Computed values

P63/mmc chromium aluminum carbide (0001)/Pnma SrCaSi (001)
functional: r2SCAN+rVV10
remark: this method failed a lab check: work of separation
work of interfacial separation: 2.31 J m-2

Pm-3m Ca3SnO (110)/F-43m aluminum antimonide (110)
functional: r2SCAN+rVV10
work of interfacial separation: 0.925 J m-2
shortest distance across the interface: 2.75 angstrom
interface dipole potential step ΔV: -2.20 eV

Fm-3m copper (111)/Fm-3m rubidium oxide (111)
functional: r2SCAN+rVV10
remark: this method failed a lab check: work of separation
work of interfacial separation: 0.559 J m-2

I41/amd tin (100)/I4/mmm NbPd3 (001)
functional: r2SCAN+rVV10
work of interfacial separation: 3.00 J m-2
shortest distance across the interface: 2.67 angstrom
work function of Sn minus that of NbPd3: -0.672 eV

R-3m Bi2Se3(0001) on Pnma K2SO4(100)
functional: r2SCAN+rVV10
work of interfacial separation: 0.148 J m-2
shortest distance across the interface: 3.09 angstrom
interface dipole potential step ΔV: 0.323 eV

Fm-3m erbium arsenide (100)/Fm-3m calcium selenide (100), fit 2
functional: r2SCAN+rVV10
remark: this method failed a lab check: work of separation
work of interfacial separation: 0.462 J m-2

I4/mmm In(101) on P63mc MoN(10-10), fit 4
functional: r2SCAN+rVV10
work of interfacial separation: 1.51 J m-2
shortest distance across the interface: 2.24 angstrom
work function of In minus that of MoN: -0.436 eV

Fm-3m copper (100)/I-42m copper tungsten sulfide (001)
functional: r2SCAN+rVV10
remark: this method failed a lab check: work of separation
work of interfacial separation: 0.887 J m-2